According to HSE06 on r²SCAN geometries, a Zn atom (bonded to 4 O; 3.32 Å from the defect) at an O vacancy (charge +2; the missing O was bonded to 1 Ga and 2 Zn; nearest metals Zn at 2.1 Å, Zn at 3.1 Å, Zn at 3.3 Å, Zn at 3.4 Å and In at 3.4 Å) in amorphous InGaZnO4 of low density (5.24 g/cm³) (remark: such values missed their lab check; a learned potential made the glass; includes a lasting rearrangement of the glass; the sign means little, as η is near 1) has a ⁶⁷Zn quadrupolar coupling constant C_Q of -23.2 MHz.